First-principles data

compound; symmetry; system; theory; remark; hole effective mass (harmonic mean over directions) [m₀]
C6H7FO3; P1; pressurized to 1 GPa; r²SCAN+D3(BJ); doubtful; 6.213